According to r²SCAN+rVV10, C12H7Br3O (P-1) has a density-of-states mass of conduction electrons of 4.4 mₑ, a 300 K effective density of conduction-band states NC of 2.3e+20 cm⁻³, a gap to the next-higher conduction band of 0.15 eV, a hole effective mass of 10 mₑ, a valence band DOS mass of 8.4 mₑ and a VB effective density of states at 300 K of 6.1e+20 cm⁻³.